Task: estimate the r2SCAN+D3(BJ) result for BrCl2Tl in Cm.
Answer: mean atomic volume 29.9 Å3/atom

Q: What does MACE-MPA-0 (machine-learned potential) give for Ge4Ni4TiZr2 in Immm?
A: The mean atomic volume is 14.9 Å3/atom.